First-principles data

HfReSe₂Te₂ (space group P6̄m2, no. 187) | rVV10 | lowest zone-center optical phonon frequency (negative if imaginary) 16.71 cm^-1